Calculated properties

Q: What does LDA give for TiNbO4 (I-4m2) (+2.4% biaxial strain in the (001) plane)?
A: The near-Fermi-level density of states (DOS, window half-width ≈ 0.2 eV) is 0.624 states/eV per atom.

Q: What does PBEsol give for SnCSi$_2$O$_8$ (Pm)?
A: The volumetric mass density is 4.057 g/cm³, the mean NN distance is 1.618 Å, the lattice constant a is 4.330 Å, the b-axis lattice constant is 2.907 Å, the lattice parameter c is 10.24 Å and the lattice angle β of the conventional cell is 91.29 °.